Calculated properties

transition-state theory on HSE06-D3(BJ)//r2SCAN+rVV10 predicts that the reaction O-H* + Ru(tmm)(CO)3 → O-Ru(CO)3(tmm·H)* (Ru(tmm)(CO)3 = tricarbonyl(trimethylenemethane)ruthenium) at a full inhibitor layer of acetylacetone (enol) (bound by Hacac + OH* → C5H7O2* + H2O; 3.1 per nm²) on amorphous Ta2O5 with 4.7 OH per 100 Å² of surface (in-plane cell area 1.27 nm², pressure of the gas 10 Pa) (remark: not checked against measurements; one patch of a glass that a learned potential made; the product can fall back, so it assumes a further step that takes 1 s; the slab has a lower form; with estimated vibrations) has a log10 of net reaction events per site per second at 150 °C, disregarding competing reactions of -16.4, a log10 of net reaction events per site per second at 250 °C, disregarding competing reactions of -16.0 and a log10 of net reaction events per site per second at 350 °C, disregarding competing reactions of -15.7.